DFT results

HSE06 ΔSCF on r2SCAN geometries gives an O atom (neighbours Ga at 1.83 Å (which has 5 O), Ga at 1.92 Å (5 O), Ga at 1.93 Å (5 O); 2.35 Å from the defect) at interstitial H (charge -1; as H on metal; nearest metals Ga at 1.6 Å, Ga at 2.0 Å, Ga at 2.7 Å, Ga at 2.9 Å and Ga at 2.9 Å) in amorphous Ga2O3 (remark: not checked against measurements; a learned potential made the glass; usually not the lowest form at this charge; without the cell's charged background, about 0.2 eV higher per unit of positive charge) a XPS chemical shift ΔEb of the O 1s level relative to its mean in the defect-free film of -0.76 eV.
r2SCAN ΔSCF gives Ge on Zr's site next to Si on Zr's site in monoclinic ZrO2 (P21/c) (charge -2, atom: O with 1 Si at 1.62 Å and 1 Zr at 2.23 Å, 1.6 Å from the defect) (remark: such values missed their lab check) an O 1s core-level shift relative to the same site in the perfect crystal of -0.04 eV, an O 1s BE shift referenced to the mean over O sites in the pristine host of -0.26 eV, an initial-state contribution to the O 1s core-level shift relative to the same site in the perfect crystal of -0.36 eV and a screening contribution to the O 1s binding-energy shift with respect to the corresponding site in the pristine crystal of 0.32 eV.
r2SCAN ΔSCF on HSE06 geometries gives an O atom (bonded to 3 Hf at 2.02 to 2.08 Å; 2.7 Å from the defect's centre; 3.5 Å into the amorphous HfO2 from the interface) at an O vacancy (charge +2; 5.3 Å into the amorphous HfO2 from the interface) in a stack of HfO₂ on (001)-oriented Si (remark: atoms' shifts narrowly missed their lab check; one small model of the interface; includes a wider rearrangement of the stack; atoms move off their sites; the defect has rebonded away from its first site; not converged with the cell's size) an oxygen 1s binding energy minus its average over the interior of the amorphous HfO₂ lacking the defect of 0.47 eV.
LAK ΔSCF on r2SCAN geometries gives an O atom (neighbours Zn at 1.91 Å (which has 4 O), Zn at 1.93 Å (4 O), In at 2.15 Å (5 O); 3.14 Å from the defect) at an O vacancy (charge +2; the missing O was bonded to 1 In and 3 Zn; nearest metals Zn at 2.5 Å, In at 2.8 Å, Zn at 2.9 Å, Zn at 3.0 Å and Zn at 3.1 Å) in amorphous In-Zn-O with In:Zn = 1:2 (remark: not checked against measurements; a learned potential made the glass; without the cell's charged background, about 0.2 eV higher per unit of positive charge) a XPS chemical shift ΔEb of the O 1s level relative to its mean in the defect-free film of -0.27 eV.
PBEsol ΔSCF on r2SCAN geometries gives an O atom (bonded to 1 C at 1.30 Å, 1 Ti at 2.08 Å and 1 Zr at 2.18 Å; bonded to the added C; 1.7 Å into the monoclinic ZrO2(010) from the electrode's outer plane) at interstitial C (1.3 Å outside the electrode's outer plane) in a stack of metal-insulator-metal stack of monoclinic (010) ZrO₂ with (001) TiN electrodes and an additional oxygen dose of 5.5 × 10¹⁴ atoms/cm² (remark: atoms' shifts narrowly missed their lab check; one small model of the interface) an EB(O 1s, with defect) − EB(O 1s, same atom without defect) of 2.66 eV, an initial-state component of the O 1s CLS vs. the same atom in the defect-free cell of 1.78 eV and a contribution of final-state screening to the oxygen 1s XPS shift compared with the same atom without the defect of 0.88 eV.
LAK ΔSCF on r2SCAN geometries predicts that an O atom (neighbours In at 2.05 Å (which has 4 O), Zn at 2.08 Å (5 O), In at 2.20 Å (6 O), In at 2.26 Å (6 O); 1.77 Å from the defect) at an O vacancy (charge +2; the missing O was bonded to 4 In; nearest metals In at 2.0 Å, In at 2.2 Å, In at 2.3 Å, In at 2.3 Å and Ga at 3.4 Å) in amorphous In-Ga-Zn oxide (In:Ga:Zn = 10:1:1) (remark: not checked against measurements; a learned potential made the glass; without the cell's charged background, about 0.2 eV higher per unit of positive charge) has a XPS chemical shift ΔEb of the O 1s level relative to its mean in the defect-free film of 0.22 eV.
HSE06 ΔSCF on r2SCAN geometries gives the (V_O–Hᵢ) defect complex in hexagonal lanthanum oxide (charge +1, on the O site with 6 La at 2.73 Å, atom: O with 4 La at 2.31 to 2.45 Å, 5.1 Å from the defect) (remark: such values missed their lab check; the H fills the vacancy) an O 1s core-level shift relative to the same site in the perfect crystal of 0.21 eV and an O 1s BE shift referenced to the mean over O sites in the pristine host of 0.34 eV.
HSE06 ΔSCF predicts that an O atom (bonded to 3 Si at 1.77 to 1.82 Å; 4.4 Å from the defect's centre; at the Si/SiO2 interface at the channel's lower face) at an O vacancy (charge +2; 2.3 Å into the amorphous SiO2 from the SiO2/Hf0.5Zr0.5O2 interface nearest the channel's lower face) in a stack of Hf₀.₅Zr₀.₅O₂/SiO₂ on a (001)-oriented silicon substrate (remark: atoms' shifts narrowly missed their lab check; one small model of the interface; includes a wider rearrangement of the stack; atoms move off their sites) has an EB(O 1s, with defect) − EB(O 1s, same atom without defect) of 2.16 eV.
HSE06 ΔSCF on r2SCAN geometries predicts that an O atom (of a hydroxyl; neighbours In at 2.13 Å (which has 6 O), In at 2.24 Å (6 O); H at 0.975 Å; 0.98 Å from the defect) at interstitial H (charge +1; as a hydroxyl; nearest metals In at 2.6 Å, In at 2.6 Å, In at 2.8 Å, Zn at 2.9 Å and Zn at 3.1 Å) in amorphous In-Zn oxide (In:Zn = 1:1) (remark: a learned potential made the glass; without the cell's charged background, about 0.2 eV higher per unit of positive charge) has a XPS chemical shift ΔEb of the O 1s level relative to its mean in the defect-free film of 1.51 eV.
r2SCAN ΔSCF on HSE06 geometries predicts that an O atom (bonded to 3 Hf at 2.01 to 2.16 Å; 5.9 Å into the amorphous HfO2 from the interface) in a stack of a-HfO₂-coated a-InGa₃Zn₂O₈ (remark: atoms' shifts narrowly missed their lab check; one small model of the interface) has an O 1s chemical shift from the average binding energy in the bulk-like region of the amorphous HfO₂ of 0.36 eV.
PBEsol ΔSCF on HSE06 geometries gives an O atom (bonded to 2 Si at 1.64 to 1.65 Å with an angle of 157°; 2.6 Å from the defect's centre; 2.2 Å into the amorphous SiO2 from the interface) at an O vacancy (charge 0; 3.0 Å into the amorphous SiO2 from the interface) in a stack of film of SiO₂ on (001) Si₀.₅Ge₀.₅ fully strained to Si (remark: atoms' shifts narrowly missed their lab check; one small model of the interface; the alloy is an ordered stand-in) an EB(O 1s, with defect) − EB(O 1s, same atom without defect) of -0.29 eV, an initial-state component of the O 1s CLS vs. the same atom in the defect-free cell of -0.03 eV and a contribution of final-state screening to the oxygen 1s XPS shift compared with the same atom without the defect of -0.26 eV.
HSE06 ΔSCF on r2SCAN geometries gives a random atom in amorphous In-Zn-O with In:Zn = 1:3 (defects: none) (remark: not checked against measurements; a learned potential made the glass) an O 1s XPS binding energy shift from the oxygen average of the defect-free film, mean of the 22 sites coordinated to 1 In and 3 Zn of 0.11 eV, a site-averaged O 1s CLS in 4-fold zinc coordination (9 sites, site BE minus mean O BE in the defect-free film) of 0.15 eV, an average Zn 2p binding energy shift of 14 sites with respect to the Zn average in the defect-free film of -0.02 eV, a Zn 2p core-level binding energy shift relative to the Zn average in the defect-free film (minimum over 14 sites) of -0.42 eV, a Zn 2p core-level binding energy shift relative to the Zn average in the defect-free film (maximum over 14 sites) of 0.64 eV and a 1-standard-deviation spread of the Zn 2p XPS chemical shift over 14 sites of 0.27 eV.
HSE06 ΔSCF gives an O atom (bonded to 2 Si at 1.61 to 1.64 Å with an angle of 145°; 3.5 Å from the defect's centre; 1.0 Å into the amorphous SiO2 from the Si0.75Ge0.25/SiO2 interface at the channel's upper face) at an O vacancy with added H and OH (charge 0; 0.2 Å into the amorphous SiO2 from the Si0.75Ge0.25/SiO2 interface at the channel's upper face) in a stack of HfO₂/SiO₂ dielectric stack on the (001) surface of Si₀.₇₅Ge₀.₂₅ constrained in plane to the Si lattice constant (remark: atoms' shifts narrowly missed their lab check; one small model of the interface; the alloy is an ordered stand-in) an O 1s BE shift vs. the mean BE inside defect-free a-SiO₂ on the channel's top surface of -0.36 eV.
HSE06 ΔSCF on r2SCAN geometries gives an O atom (neighbours Ga at 1.87 Å (which has 4 O), Ga at 1.89 Å (4 O), Ga at 2.03 Å (5 O), Zn at 2.49 Å (5 O)) in amorphous Ga-Zn oxide (Ga:Zn = 5:1) (defect-free, quenched sample 8) (remark: not checked against measurements; a learned potential made the glass) a XPS chemical shift ΔEb of the O 1s level relative to its mean in the defect-free film of 0.04 eV.
r2SCAN ΔSCF on r2SCAN+rVV10 geometries gives an O atom (in C12H9Co2O6; bonded to C, and to Si of the surface; O-C 1.23 Å, O-surface Si 1.74 Å) of reacted dicobalt hexacarbonyl tert-butylacetylene (split into C12H9Co2O6 (on N and Si) and H (on N)) on bare β-Si3N4(0001) (coverage 0.67 per nm²) (remark: not checked against measurements; the surface is metastable, as it has a lower form; other products may be lower) a core-level O 1s binding-energy shift (relative to O bonded to C in gaseous CCTBA) of -0.37 eV, an initial-state part of the O 1s shift (relative to O bonded to C in gaseous CCTBA) of 0.88 eV and a final-state (screening) part of the O 1s shift (relative to O bonded to C in gaseous CCTBA) of -1.25 eV.
HSE06 ΔSCF on r2SCAN geometries gives an O atom (neighbours Ga at 1.88 Å (which has 4 O), Zn at 2.06 Å (4 O), Zn at 2.09 Å (4 O), In at 2.17 Å (5 O); 2.38 Å from the defect) at an O vacancy (charge +2; the missing O was bonded to 1 Ga and 3 Zn; nearest metals Zn at 2.2 Å, Ga at 2.3 Å, Zn at 2.5 Å, Zn at 2.6 Å and Ga at 3.1 Å) in a-In–Ga–Zn–O with cation ratio In:Ga:Zn = 1:3:6 (remark: not checked against measurements; a learned potential made the glass; includes a lasting rearrangement of the glass; without the cell's charged background, about 0.2 eV higher per unit of positive charge) a XPS chemical shift ΔEb of the O 1s level relative to its mean in the defect-free film of 0.57 eV.